First-principles data

| Formula | System | Method | Remark | Result |
|---|---|---|---|---|
| amorphous multicomponent oxide with In, Ga and Zn cations in a mole ratio of 1:4:1 | O atom (bonded to 1 In and 2 Ga; 3.24 Å from the defect) at an O vacancy (charge 0; the missing O was bonded to 2 Ga and 1 Zn; nearest metals Ga at 1.5 Å, Ga at 1.6 Å, Zn at 2.2 Å, Zn at 3.6 Å and Zn at 3.6 Å) | r²SCAN | not checked against measurements; a learned potential made the glass; with the core hole its sign may differ | O 1s binding energy shift without final-state effects, relative to the O average in the defect-free film 0.12 eV; initial-state oxygen 1s core-electron binding energy minus that of the same atom without the defect 0.02 eV |
| amorphous In-Zn oxide (In:Zn = 5:1) | O atom (bonded to 3 In; 3.77 Å from the defect) at an O vacancy (charge 0; the missing O was bonded to 3 In; nearest metals In at 1.8 Å, In at 1.9 Å, In at 2.4 Å, Zn at 3.0 Å and In at 3.8 Å) | r²SCAN | not checked against measurements; a learned potential made the glass; with the core hole its sign may differ | O 1s binding energy shift without final-state effects, relative to the O average in the defect-free film 0.05 eV; initial-state oxygen 1s core-electron binding energy minus that of the same atom without the defect -0.13 eV |
| amorphous multicomponent oxide with In, Ga and Zn cations in a mole ratio of 10:1:1 | O atom (bonded to 3 In and 1 Zn; 3.91 Å from the defect) at interstitial H (charge -1; as H on metal; nearest metals In at 1.9 Å, In at 2.1 Å, Ga at 2.3 Å, Ga at 2.6 Å and In at 2.8 Å) | r²SCAN | not checked against measurements; a learned potential made the glass; usually not the lowest form at this charge; without the cell's charged background, about 0.2 eV higher per unit of positive charge; with the core hole its sign may differ | O 1s binding energy shift without final-state effects, relative to the O average in the defect-free film -0.25 eV; initial-state oxygen 1s core-electron binding energy minus that of the same atom without the defect 0.04 eV |
| amorphous GaZnO_x (Ga/Zn = 5/1) | O atom (bonded to 3 Ga; to 2 Ga and 1 Zn without the defect; 2.59 Å from the defect) at interstitial H (charge -1; as H on metal; nearest metals Ga at 1.6 Å, Zn at 2.0 Å, Ga at 3.1 Å, Zn at 3.1 Å and Zn at 3.2 Å) | r²SCAN | not checked against measurements; a learned potential made the glass; usually not the lowest form at this charge; includes a lasting rearrangement of the glass; without the cell's charged background, about 0.2 eV higher per unit of positive charge; with the core hole its sign may differ | O 1s binding energy shift without final-state effects, relative to the O average in the defect-free film -0.53 eV; initial-state oxygen 1s core-electron binding energy minus that of the same atom without the defect -0.43 eV |
| amorphous In-Ga-Zn oxide (In:Ga:Zn = 1:2:1) | O atom (neighbours Ga at 1.80 Å (which has 4 O), Ga at 1.89 Å (5 O), Ga at 1.97 Å (5 O)), defect-free, quenched sample 8 | r²SCAN | not checked against measurements; a learned potential made the glass | O 1s binding energy shift without final-state effects, relative to the O average in the defect-free film -0.05 eV |
| amorphous Ga-Zn oxide (Ga:Zn = 2:1) | O atom (bonded to 3 Ga and 1 Zn; to 2 Ga and 1 Zn without the defect; 3.88 Å from the defect) at interstitial H (charge -1; as a hydroxyl; nearest metals Ga at 2.5 Å, Ga at 2.7 Å, Ga at 3.1 Å, Ga at 3.3 Å and Ga at 3.3 Å) | r²SCAN | not checked against measurements; a learned potential made the glass; metals trap two of the electrons; includes a lasting rearrangement of the glass; without the cell's charged background, about 0.2 eV higher per unit of positive charge; with the core hole its sign may differ | O 1s binding energy shift without final-state effects, relative to the O average in the defect-free film 0.29 eV; initial-state oxygen 1s core-electron binding energy minus that of the same atom without the defect -0.59 eV |
| amorphous InZnO_x (In/Zn = 1/1) | O atom (bonded to 2 In and 2 Zn; 2.72 Å from the defect) at an O vacancy (charge +2; the missing O was bonded to 4 In; nearest metals In at 2.3 Å, In at 2.5 Å, In at 2.7 Å, In at 2.8 Å and Zn at 3.1 Å) | r²SCAN | not checked against measurements; a learned potential made the glass; includes a lasting rearrangement of the glass; without the cell's charged background, about 0.2 eV higher per unit of positive charge; with the core hole its sign may differ | O 1s binding energy shift without final-state effects, relative to the O average in the defect-free film 0.50 eV; initial-state oxygen 1s core-electron binding energy minus that of the same atom without the defect 0.24 eV |
| amorphous InZnO_x (In/Zn = 2/1) | O atom (bonded to 2 In and 2 Zn; 3.63 Å from the defect) at interstitial H (charge +1; as a hydroxyl; nearest metals Zn at 2.5 Å, In at 2.6 Å, In at 2.7 Å, In at 3.1 Å and Zn at 3.1 Å) | r²SCAN | not checked against measurements; a learned potential made the glass; includes a lasting rearrangement of the glass; without the cell's charged background, about 0.2 eV higher per unit of positive charge; with the core hole its sign may differ | O 1s binding energy shift without final-state effects, relative to the O average in the defect-free film 0.05 eV; initial-state oxygen 1s core-electron binding energy minus that of the same atom without the defect -0.16 eV |
| amorphous multicomponent oxide with In, Ga and Zn cations in a mole ratio of 5:1:6 | O atom (bonded to 2 In and 2 Zn; 3.61 Å from the defect) at an O vacancy (charge 0; the missing O was bonded to 2 In and 2 Zn; nearest metals In at 1.7 Å, Zn at 1.7 Å, In at 2.4 Å, Zn at 2.7 Å and Zn at 3.1 Å) | r²SCAN | not checked against measurements; a learned potential made the glass; with the core hole its sign may differ | O 1s binding energy shift without final-state effects, relative to the O average in the defect-free film 0.04 eV; initial-state oxygen 1s core-electron binding energy minus that of the same atom without the defect 0.21 eV |
| amorphous InGaO_x (In/Ga = 1/5) | O atom (bonded to 1 In and 2 Ga; 2.38 Å from the defect) at an O vacancy holding one H (charge +1; as H on metal; the missing O was bonded to 4 Ga; nearest metals Ga at 1.9 Å, Ga at 2.1 Å, Ga at 2.5 Å, Ga at 2.7 Å and Ga at 3.0 Å) | r²SCAN | not checked against measurements; a learned potential made the glass; the structure isn't a minimum in HSE06; includes a lasting rearrangement of the glass; without the cell's charged background, about 0.2 eV higher per unit of positive charge; with the core hole its sign may differ | O 1s binding energy shift without final-state effects, relative to the O average in the defect-free film -0.09 eV; initial-state oxygen 1s core-electron binding energy minus that of the same atom without the defect 0.19 eV |
| amorphous multicomponent oxide with In, Ga and Zn cations in a mole ratio of 2:1:2 | O atom (bonded to 2 In and 1 Zn; 2.94 Å from the defect) at an O vacancy (charge +2; the missing O was bonded to 1 In, 1 Ga and 2 Zn; nearest metals Ga at 2.1 Å, Zn at 2.4 Å, In at 2.6 Å, Zn at 2.8 Å and In at 3.1 Å) | r²SCAN | not checked against measurements; a learned potential made the glass; includes a lasting rearrangement of the glass; without the cell's charged background, about 0.2 eV higher per unit of positive charge; with the core hole its sign may differ | O 1s binding energy shift without final-state effects, relative to the O average in the defect-free film -0.53 eV; initial-state oxygen 1s core-electron binding energy minus that of the same atom without the defect 0.18 eV |
| amorphous In-Ga-Zn oxide (In:Ga:Zn = 3:1:1) | O atom (neighbours Ga at 1.88 Å (which has 4 O), In at 2.16 Å (5 O), In at 2.19 Å (3 O), In at 2.40 Å (6 O); 2.51 Å from the defect) at an O vacancy holding two H (charge 0; as two H on metals; the missing O was bonded to 2 In and 1 Ga; nearest metals In at 1.8 Å, Ga at 2.0 Å, In at 2.9 Å, Zn at 3.1 Å and In at 3.3 Å) | r²SCAN | not checked against measurements; a learned potential made the glass; includes a lasting rearrangement of the glass; with the core hole its sign may differ | O 1s binding energy shift without final-state effects, relative to the O average in the defect-free film 0.82 eV; initial-state oxygen 1s core-electron binding energy minus that of the same atom without the defect 0.97 eV |
| amorphous InZnO_x (In/Zn = 1/5) | O atom (bonded to 1 In and 3 Zn; 3.47 Å from the defect) at two interstitial H from a split H2 (charge 0; as one H on metal and a hydroxyl; the metals nearest to either H are Zn at 1.7 Å, Zn at 1.7 Å, Zn at 2.3 Å, Zn at 2.4 Å and Zn at 2.6 Å) | r²SCAN | not checked against measurements; a learned potential made the glass; with the core hole its sign may differ | O 1s binding energy shift without final-state effects, relative to the O average in the defect-free film 0.56 eV; initial-state oxygen 1s core-electron binding energy minus that of the same atom without the defect 0.25 eV |
| amorphous InGaO_x (In/Ga = 2/1) | O atom (bonded to 4 In; 3.30 Å from the defect) at interstitial H (charge -1; as H on metal; nearest metals In at 1.9 Å, In at 1.9 Å, Ga at 2.6 Å, In at 3.2 Å and Ga at 3.3 Å) | r²SCAN | not checked against measurements; a learned potential made the glass; usually not the lowest form at this charge; includes a lasting rearrangement of the glass; without the cell's charged background, about 0.2 eV higher per unit of positive charge; with the core hole its sign may differ | O 1s binding energy shift without final-state effects, relative to the O average in the defect-free film 0.00 eV; initial-state oxygen 1s core-electron binding energy minus that of the same atom without the defect 0.04 eV |
| amorphous multicomponent oxide with In, Ga and Zn cations in a mole ratio of 2:1:1 | O atom (bonded to 3 In; 3.58 Å from the defect) at an O vacancy holding one H (charge -1; as H on metal; the missing O was bonded to 3 In and 1 Zn; nearest metals Zn at 1.7 Å, In at 1.9 Å, In at 2.0 Å, In at 2.4 Å and Ga at 3.7 Å) | r²SCAN | not checked against measurements; a learned potential made the glass; it may ionize in a larger cell; metals trap two of the electrons, and in HSE06 such forms are almost never as stable as charge +1; without the cell's charged background, about 0.2 eV higher per unit of positive charge; with the core hole its sign may differ | O 1s binding energy shift without final-state effects, relative to the O average in the defect-free film -0.66 eV; initial-state oxygen 1s core-electron binding energy minus that of the same atom without the defect -0.33 eV |
| amorphous multicomponent oxide with In, Ga and Zn cations in a mole ratio of 1:3:6 | O atom (bonded to 4 Zn; 2.97 Å from the defect) at two interstitial H from a split H2 (charge 0; as one H on metal and a hydroxyl; the metals nearest to either H are Zn at 1.7 Å, Zn at 1.8 Å, Ga at 2.3 Å, Zn at 2.5 Å and In at 2.7 Å) | r²SCAN | not checked against measurements; a learned potential made the glass; with the core hole its sign may differ | O 1s binding energy shift without final-state effects, relative to the O average in the defect-free film -0.26 eV; initial-state oxygen 1s core-electron binding energy minus that of the same atom without the defect 0.11 eV |
| amorphous In-Ga-Zn oxide (In:Ga:Zn = 3:2:1) | O atom (bonded to 1 In, 1 Ga and 1 Zn; 3.40 Å from the defect) at interstitial H (charge +1; as a hydroxyl; nearest metals In at 2.3 Å, In at 2.5 Å, In at 2.6 Å, Zn at 2.7 Å and In at 2.8 Å) | r²SCAN | not checked against measurements; a learned potential made the glass; without the cell's charged background, about 0.2 eV higher per unit of positive charge; with the core hole its sign may differ | O 1s binding energy shift without final-state effects, relative to the O average in the defect-free film -0.10 eV; initial-state oxygen 1s core-electron binding energy minus that of the same atom without the defect 0.11 eV |
| amorphous In-Zn oxide (In:Zn = 1:2) | O atom (bonded to 3 In and 1 Zn; 3.20 Å from the defect) at an O vacancy (charge +2; the missing O was bonded to 1 In and 3 Zn; nearest metals Zn at 1.6 Å, Zn at 2.2 Å, Zn at 2.2 Å, In at 3.2 Å and In at 3.3 Å) | r²SCAN | not checked against measurements; a learned potential made the glass; includes a lasting rearrangement of the glass; without the cell's charged background, about 0.2 eV higher per unit of positive charge; with the core hole its sign may differ | O 1s binding energy shift without final-state effects, relative to the O average in the defect-free film 0.07 eV; initial-state oxygen 1s core-electron binding energy minus that of the same atom without the defect -0.15 eV |
| amorphous In-Ga-Zn oxide (In:Ga:Zn = 2:3:1) | O atom (bonded to 1 In and 3 Ga; 3.67 Å from the defect) at interstitial H (charge -1; as a hydroxyl; nearest metals Ga at 2.3 Å, In at 2.7 Å, In at 2.8 Å, In at 3.1 Å and Ga at 3.2 Å) | r²SCAN | not checked against measurements; a learned potential made the glass; it may ionize in a larger cell; metals trap two of the electrons, and in HSE06 such forms are almost never as stable as charge +1; without the cell's charged background, about 0.2 eV higher per unit of positive charge; with the core hole its sign may differ | O 1s binding energy shift without final-state effects, relative to the O average in the defect-free film 0.62 eV; initial-state oxygen 1s core-electron binding energy minus that of the same atom without the defect 0.11 eV |
| amorphous Ga2O3 (a-Ga2O3) | O atom (bonded to 2 Ga; 3.75 Å from the defect) at interstitial H (charge -1; as a hydroxyl; nearest metals Ga at 2.4 Å, Ga at 2.5 Å, Ga at 2.7 Å, Ga at 2.7 Å and Ga at 2.8 Å) | r²SCAN | not checked against measurements; a learned potential made the glass; metals trap two of the electrons; without the cell's charged background, about 0.2 eV higher per unit of positive charge; with the core hole its sign may differ | O 1s binding energy shift without final-state effects, relative to the O average in the defect-free film -1.01 eV; initial-state oxygen 1s core-electron binding energy minus that of the same atom without the defect 0.09 eV |
| amorphous InGaO_x (In/Ga = 1/1) | O atom (bonded to 1 In and 2 Ga; 3.96 Å from the defect) at an O vacancy (charge 0; the missing O was bonded to 3 In and 1 Ga; nearest metals In at 1.7 Å, In at 2.0 Å, In at 2.4 Å, Ga at 2.4 Å and Ga at 3.4 Å) | r²SCAN | not checked against measurements; a learned potential made the glass; with the core hole its sign may differ | O 1s binding energy shift without final-state effects, relative to the O average in the defect-free film -0.27 eV; initial-state oxygen 1s core-electron binding energy minus that of the same atom without the defect 0.02 eV |
| amorphous multicomponent oxide with In, Ga and Zn cations in a mole ratio of 4:1:1 | O atom (bonded to 1 In and 2 Ga; 2.47 Å from the defect) at an O vacancy with one H 4.2 Å away (charge -1; as H on metal; the missing O was bonded to 1 In and 2 Ga; the metals nearest to the vacant site are Zn at 1.7 Å, In at 1.8 Å, In at 2.3 Å, In at 2.4 Å and Ga at 3.5 Å) | r²SCAN | not checked against measurements; a learned potential made the glass; metals trap two of the electrons, and in HSE06 such forms are almost never as stable as charge +1; without the cell's charged background, about 0.2 eV higher per unit of positive charge; with the core hole its sign may differ | O 1s binding energy shift without final-state effects, relative to the O average in the defect-free film 0.17 eV; initial-state oxygen 1s core-electron binding energy minus that of the same atom without the defect 0.03 eV |
| amorphous multicomponent oxide with In, Ga and Zn cations in a mole ratio of 5:1:3 | O atom (bonded to 4 In; 3.17 Å from the defect) at interstitial H (charge -1; as a hydroxyl; nearest metals In at 2.5 Å, In at 2.6 Å, In at 2.6 Å, Ga at 2.7 Å and Zn at 3.0 Å) | r²SCAN | not checked against measurements; a learned potential made the glass; it may ionize in a larger cell; metals trap two of the electrons, and in HSE06 such forms are almost never as stable as charge +1; without the cell's charged background, about 0.2 eV higher per unit of positive charge; with the core hole its sign may differ | O 1s binding energy shift without final-state effects, relative to the O average in the defect-free film 0.10 eV; initial-state oxygen 1s core-electron binding energy minus that of the same atom without the defect 0.18 eV |
| amorphous GaZnO_x (Ga/Zn = 1/2) | O atom (bonded to 1 Ga and 2 Zn; 2.75 Å from the defect) at interstitial H (charge -1; as H on metal; nearest metals Ga at 1.7 Å, Zn at 1.7 Å, Ga at 2.6 Å, Zn at 2.9 Å and Zn at 3.3 Å) | r²SCAN | not checked against measurements; a learned potential made the glass; usually not the lowest form at this charge; without the cell's charged background, about 0.2 eV higher per unit of positive charge; with the core hole its sign may differ | O 1s binding energy shift without final-state effects, relative to the O average in the defect-free film -0.10 eV; initial-state oxygen 1s core-electron binding energy minus that of the same atom without the defect 0.04 eV |
| amorphous In2O3 (a-In2O3) | O atom (bonded to 4 In; 3.36 Å from the defect) (the lower in shift of 2 such) at an O vacancy with one H 2.1 Å away (charge -1; as H on metal; the missing O was bonded to 3 In; the metals nearest to the vacant site are In at 1.6 Å, In at 1.8 Å, In at 2.1 Å, In at 3.6 Å and In at 3.8 Å) | r²SCAN | not checked against measurements; a learned potential made the glass; it may ionize in a larger cell; metals trap two of the electrons, and in HSE06 such forms are almost never as stable as charge +1; without the cell's charged background, about 0.2 eV higher per unit of positive charge; with the core hole its sign may differ | O 1s binding energy shift without final-state effects, relative to the O average in the defect-free film -0.26 eV; initial-state oxygen 1s core-electron binding energy minus that of the same atom without the defect -0.07 eV |
| amorphous multicomponent oxide with In, Ga and Zn cations in a mole ratio of 2:1:3 | O atom (bonded to 1 In, 1 Ga and 2 Zn; 3.01 Å from the defect) at an O vacancy holding one H (charge -1; as H on metal; the missing O was bonded to 1 In and 3 Zn; nearest metals In at 1.6 Å, Zn at 2.0 Å, Zn at 2.0 Å, Zn at 2.2 Å and Zn at 3.1 Å) | r²SCAN | not checked against measurements; a learned potential made the glass; it may ionize in a larger cell; metals trap two of the electrons, and in HSE06 such forms are almost never as stable as charge +1; without the cell's charged background, about 0.2 eV higher per unit of positive charge; with the core hole its sign may differ | O 1s binding energy shift without final-state effects, relative to the O average in the defect-free film 0.47 eV; initial-state oxygen 1s core-electron binding energy minus that of the same atom without the defect 0.02 eV |
| amorphous InGaZnO4 (a-InGaZnO4) | O atom (bonded to 2 Ga and 1 Zn; 2.40 Å from the defect) at an O vacancy holding one H (charge -1; as H on metal; the missing O was bonded to 1 In, 1 Ga and 1 Zn; nearest metals Ga at 1.7 Å, Zn at 1.7 Å, In at 2.4 Å, Ga at 2.6 Å and In at 2.9 Å) | r²SCAN | not checked against measurements; a learned potential made the glass; it may ionize in a larger cell; metals trap two of the electrons, and in HSE06 such forms are almost never as stable as charge +1; without the cell's charged background, about 0.2 eV higher per unit of positive charge; with the core hole its sign may differ | O 1s binding energy shift without final-state effects, relative to the O average in the defect-free film -0.18 eV; initial-state oxygen 1s core-electron binding energy minus that of the same atom without the defect -0.46 eV |
| amorphous GaZnO_x (Ga/Zn = 1/5) | O atom (bonded to 1 Ga and 2 Zn; 2.72 Å from the defect) at an O vacancy (charge 0; the missing O was bonded to 1 Ga and 3 Zn; nearest metals Zn at 1.4 Å, Zn at 1.8 Å, Zn at 1.9 Å, Ga at 3.0 Å and Zn at 3.4 Å) | r²SCAN | not checked against measurements; a learned potential made the glass; includes a lasting rearrangement of the glass; with the core hole its sign may differ | O 1s binding energy shift without final-state effects, relative to the O average in the defect-free film -0.06 eV; initial-state oxygen 1s core-electron binding energy minus that of the same atom without the defect 0.26 eV |
| amorphous InZnO_x (In/Zn = 1/3) | O atom (bonded to 1 In and 3 Zn; 2.96 Å from the defect) at an O vacancy holding one H (charge +1; as H on metal; the missing O was bonded to 1 In and 3 Zn; nearest metals Zn at 1.8 Å, In at 2.1 Å, Zn at 2.5 Å, Zn at 2.6 Å and Zn at 2.9 Å) | r²SCAN | not checked against measurements; a learned potential made the glass; without the cell's charged background, about 0.2 eV higher per unit of positive charge; with the core hole its sign may differ | O 1s binding energy shift without final-state effects, relative to the O average in the defect-free film 0.00 eV; initial-state oxygen 1s core-electron binding energy minus that of the same atom without the defect 0.02 eV |